DFT results

Formula; Space group; System; Theory; Computed band gap [eV]
MnFePtNi9; P3m1; -2.4% biaxial strain in the (0001) plane; DFT (PBEsol); 0.00
Al1 Au1 Se1 Te1; P4/nmm; -; DFT-LDA; 0.00